Computed values

According to r²SCAN, tetragonal MgPt2Ag (space group #139) has a maximum ρλ over the transport axes of 12.7 ×10⁻¹⁶ Ω m².